Calculated properties

RPBE//r²SCAN+rVV10 gives the etch step Cl2(g) → Cl (on a further Si) + Cl (on a further Si), with the surface's Si-Si and Si-Si parted (the first reaction of Cl2 near the Ge-Si back bond of (*Si)GeCl3) on Si(111) with one H bonded to every outermost Si atom (1.15 nm² surface cell) (remark: not checked against measurements) a ΔE_ads before reaction (negative if bound) of 0.27 eV and an E(product) − E(separated reactants) of -0.11 eV.
RPBE//r²SCAN+rVV10 predicts that the reaction O-H* + SiMe3(OEt) → O-SiMe3* + EtOH (first ligand exchange) on amorphous SiO2 with 4.1×10¹⁴ OH/cm² (1.45 nm² surface cell) (remark: not checked against measurements; one patch of a glass that a learned potential made) has an adsorption energy of the reactant before it reacts (negative values mean binding) of -0.14 eV, a net reaction energy including product desorption, from separated reactants to separated products of -0.06 eV, an energy change from separated reactants to products still adsorbed on the surface of -0.14 eV and an energy needed to release the adsorbed product into the gas phase of 0.08 eV.